First-principles data

r2SCAN+rVV10 shifted to the HSE06 gap run on ordered Cs₀.₅K₀.₅NaSe [P4mm, No. 99] finished: long-wavelength refractive index = 1.96, optical permittivity ε_opt = 3.83, refractive index at a wavelength of 589 nm = 2.06, long-wavelength birefringence = 0.024, optical anisotropy Δn (589 nm) = 0.027, νd = 12
r2SCAN run on Cu₅Pt₂ [C2/c, No. 15] finished: Pt 5d electron count per atom (filled states) = 9.2, EF-referenced center of mass of the occupied Pt 5d partial DOS = -3.21 eV, Cu 3d electron count per atom (filled states) = 9.8, EF-referenced center of mass of the occupied Cu 3d partial DOS = -2.64 eV
r2SCAN run on SrPtZn2 [Pnma] finished: Pt 5d electron count per atom (filled states) = 9.4, EF-referenced center of mass of the occupied Pt 5d partial DOS = -3.34 eV, Zn 3d electron count per atom (filled states) = 10, EF-referenced center of mass of the occupied Zn 3d partial DOS = -7.41 eV
r2SCAN run on Cu₃Ti₃C [Fd3̄m, No. 227] (remark: metallic, and in good metals electrons carry most of the heat) finished: bulk-to-shear modulus ratio = 2.07, longitudinal wave speed cL = 6.62 km s⁻¹, transverse elastic wave velocity vt = 3.59 km s⁻¹, average sound velocity = 4.00 km s⁻¹, Debye temperature TD = 511 K, minimum lattice thermal conductivity = 1.4 W/(m·K)
r2SCAN run on Ga₈Cu₄Yb [I4/mmm, No. 139] finished: Yb 5d projected DOS at the Fermi level (states/eV per Yb atom) = 0.28, Yb 4f projected DOS at the Fermi level (states/eV per Yb atom) = 0.55, Cu 3d projected DOS at the Fermi level (states/eV per Cu atom) = 0.083, Ga 4s projected DOS at the Fermi level (states/eV per Ga atom) = 0.092, Ga 4p projected DOS at the Fermi level (states/eV per Ga atom) = 0.19
r2SCAN + spin-orbit coupling run on Zn₂SiO₅ [Imm2, No. 44] finished: r²SCAN bandgap including SOC = 2.93 eV
r2SCAN run on Pt₄NbMg₃ [P4/mmm, No. 123] finished: incompressibility = 155 GPa
r2SCAN+rVV10 run on BiLa₆S₄ [Cmcm, No. 63] finished: incompressibility = 71 GPa
r2SCAN+U run on SmCo(SeO3)2Cl [P-1] finished: shortest Se–O bond length = 1.68 Å, shortest Co–O bond length = 2.03 Å, shortest Sm–O bond length = 2.34 Å, shortest Co–Cl bond length = 2.47 Å
r2SCAN+rVV10 run on C₆H₁₄Cl₂FeNO₅ [P1̄, No. 2] finished: N 2p electron count per atom (filled states) = 3.2, normalized first moment of the occupied N 2p projected density of states about the VBM = -6.26 eV, H 1s electron count per atom (filled states) = 0.6, normalized first moment of the occupied H 1s projected density of states about the VBM = -4.97 eV, Fe 3d electron count per atom (filled states) = 5.8, normalized first moment of the occupied Fe 3d projected density of states about the VBM = -3.82 eV
r2SCAN run on Cu₃Ni [R3̄m, No. 166] finished: density of states at the Fermi level = 0.47 per eV per atom
r2SCAN run on ordered Hf₀.₇₅Ti₀.₂₅O₂ [I4̄2m, No. 121] (remark: elastically unstable) finished: ρ_calc = 9.04 g/cm^3